First-principles data

When Ce-substituted Pca2₁ HfO2, 6.25% of cation sites (Hf30Ce2O64 SQS (one configuration), (111) film strained biaxially by +3%, collective polarization reversal with role reversal of polar and spacer layers) is calculated with LDA (remark: the same calculation in r2SCAN+rVV10 missed its lab check; real films switch at far lower fields), the intrinsic coercive field from the path's steepest slope (forward) is 15.6 MV/cm and the intrinsic coercive field from the path's steepest slope (backward) is 15.6 MV/cm.

When antipolar orthorhombic (Pbca) HfO2 with Sb on 18.8% of the cation sites and compensating vacancies on 4.69% of the O sites (stress-free, one quasi-random Hf26Sb6O61 cell) is calculated with r2SCAN+rVV10 (remark: not checked against measurements; a more distorted form of the stress-free antipolar phase is lower), the energy relative to the polar Pca21 phase is 17.2 meV per formula unit.

When the fragmentation of gaseous HONO into NO and OH⁻ upon electron capture (parent molecule: nitrous acid) is calculated with CCSD(T)//ωB97X-D3(BJ) (remark: not checked against measurements), the thermochemical threshold energy at 0 K is 0.23 eV.

When GaMe3 adsorbed on bare θ-TaN(0001), ending in Ta (molecular adsorption, coverage 1.12 nm⁻²) is calculated with rev-vdW-DF2 (remark: the same calculation in r2SCAN+rVV10 missed its lab check; the surface is metastable, as it has a lower form; at best metastable, as a reacted form is lower in r2SCAN+rVV10), the adsorption energy (negative if bound) is -2.13 eV.

We ran rev-vdW-DF2 on r2SCAN+rVV10 geometries on the reaction Si-CH3 + H2O → Si-OH + CH4 of one molecule with one Si-CH3 bond in Si27C18O45H54 model of organosilicate glass (SiCOH) with a methyl-to-silicon ratio of 2:3 (single typical site: bond length 1.83 Å, Si under attack with 3 O and 1 C neighbors, departing C with 3 H and 1 Si neighbors and angles to the bond of 108°, 111° and 113°) (remark: not checked against measurements; the glass is a bond-switching model) and found that its energy of the molecule beside the bond before it reacts (relative to the free gas and the empty glass) is -0.39 eV.

When [Fe(C2F3O2)(H2O)5]²⁺ in aqueous solution (octahedral, sextet, ligand bound by 1 carboxyl O; ligand, in any protonation state: trifluoroacetate) is calculated with ωB97M-V/SMD//B3LYP-D4 with no outer waters, the Wiberg bond order from Fe to the ligand's carboxyl O is 0.36, the lowest Wiberg bond order from Fe to water is 0.23 and the highest Wiberg bond order from Fe to water is 0.27.

When O migration by the interstitial mechanism in Ti2N (P42/mnm) (in the fastest direction, along [001], under 1 bar of O2, as if the solution stayed dilute and no compound formed) is calculated with r2SCAN+rVV10 + harmonic transition-state theory on rescaled r2SCAN geometries and vibrations (remark: not checked against measurements; one saddle of the network is mostly a move of host atoms, with an assumed prefactor; beyond the dilute limit, so only a formal value), the log10 of the permeability in atoms/(m s) (100 °C) is 70.3, the log10 of the permeability in atoms/(m s) (400 °C) is 46.7 and the log10 of the permeability in atoms/(m s) (800 °C) is 35.9.

We ran LAK on r2SCAN geometries on a Zn atom (bonded to 4 O; 2.85 Å from the defect) at interstitial H (charge -1; as a hydroxyl; nearest metals Zn at 2.3 Å, Zn at 2.3 Å, In at 2.5 Å, Zn at 2.6 Å and Zn at 2.6 Å) in amorphous In-Zn oxide (In:Zn = 1:5) (remark: such values missed their lab check; a learned potential made the glass; it may ionize in a larger cell; metals trap two of the electrons, and in HSE06 such forms are almost never as stable as charge +1; includes a lasting rearrangement of the glass) and found that its quadrupole coupling C_Q of ⁶⁷Zn is -22.5 MHz.

We ran LAK on r2SCAN geometries on an O atom (bonded to 1 In and 2 Ga at 1.85 to 2.12 Å) in amorphous InGaZnO_x (In/Ga/Zn molar ratio 3/2/1) (quenched sample no. 2, free of defects) (remark: such values missed their lab check; a learned potential made the glass) and found that its quadrupole coupling C_Q of ¹⁷O is 4.42 MHz.

When polar orthorhombic (Pca21) HfO2 with Si on 3.12% of the cation sites and uncompensated vacancies on 1.56% of the O sites (stress-free, one quasi-random Hf31SiO63 cell, single domain, axis 1 the long one and 3 along the polarization as counted from fluorite) is calculated with r2SCAN (remark: not checked against measurements), the piezoelectric constant e33 is -1.39 C/m², the piezoelectric constant e31 is -1.72 C/m², the piezoelectric constant e32 is -1.18 C/m², the piezoelectric constant e15 is -0.33 C/m² and the piezoelectric constant e24 is 0.90 C/m².

When the reaction Hf* + 2 Zn(CH3)2(g) → [2 Zn in Hf's place]* + Hf(CH3)4(g) at a top Hf atom (originally bonded to 6 O) on unmodified (-111) face of monoclinic-phase HfO2 (lateral cell area of 1.31 nm²) is calculated with ωB97M-V//r2SCAN+rVV10 (remark: not checked against measurements), the reaction energy of the conversion is 5.00 eV.

When a free-standing 1.14 nm thick (110) film of Cu (Fm-3m) (9 atomic layers) is calculated with RPBE on rescaled r2SCAN geometries, the density of states at the Fermi level is 0.299 states/(eV atom).